Calculated properties

crystal, space group, theory, result
FrIO3, No. 160, r²SCAN, electron density-of-states effective mass 1.3 m0; effective conduction band density of states (300 K) 3.5e+19 cm⁻³; energy of the next conduction band above the lowest one 0.00 eV; effective mass (holes) 1.2 m0; valence-band density-of-states effective mass 1.1 m0; effective density of states at the valence band edge at 300 K 3.1e+19 cm⁻³
C10H4N2S4, No. 14, r²SCAN+rVV10, electron density-of-states effective mass 5.8 m0; effective conduction band density of states (300 K) 3.5e+20 cm⁻³; energy of the next conduction band above the lowest one 0.00 eV; effective mass (holes) 22 m0; valence-band density-of-states effective mass 15 m0; effective density of states at the valence band edge at 300 K 1.5e+21 cm⁻³
cubic Na3PSe4, -, r²SCAN, electron density-of-states effective mass 0.54 m0; effective conduction band density of states (300 K) 1e+19 cm⁻³; energy of the next conduction band above the lowest one 2.22 eV; effective mass (holes) 1.1 m0; valence-band density-of-states effective mass 2.2 m0; effective density of states at the valence band edge at 300 K 8.3e+19 cm⁻³
KSr3IrO6, No. 167, r²SCAN, electron density-of-states effective mass 11 m0; effective conduction band density of states (300 K) 9.2e+20 cm⁻³; energy of the next same-spin conduction band above the lowest conduction band 0.00 eV; effective mass (holes) 2.3 m0; valence-band density-of-states effective mass 2.2 m0; effective density of states at the valence band edge at 300 K 8e+19 cm⁻³